Computed values

Task: estimate the PET-OMat-S (machine-learned potential) result for Hf_Ta (4-fold site) in Ta5B2P (Fmmm) (on 1 of 20 sublattice sites).
Answer: ΔE_sub 0.76 eV

Task: estimate the PET-OMat-S (machine-learned potential) result for Sc3CoIn (P63/mmc).
Answer: c44 41.53 GPa, Hill-averaged Poisson ratio 0.270, aggregate compressional wave velocity V_P 4.877 km/s, polycrystalline shear wave velocity 2.737 km/s and elastic-constant Debye temperature T_D 327.2 K